DFT results

Formula, Space group, System, Functional, Remark, Result
monoclinic PrCoC2, No. 9, neutral Vac_C center, DFT (r2SCAN), 4f moments left out, total magnetic moment difference (cell with one vacancy minus perfect cell) 0.58 Bohr magnetons
rhombohedral La6SbI8, No. 148, -, r²SCAN+rVV10, -, net magnetic moment μ 0.0 Bohr magnetons per atom